compound  symmetry  theory  remark  energy of mixing from CdGeP2 and CdSiP2 in the I-42d structure [meV/atom]
Cd2SiGeP4  I-4  HSE06 hybrid DFT  doubtful: it includes the strain energy of another functional's geometry  -0.161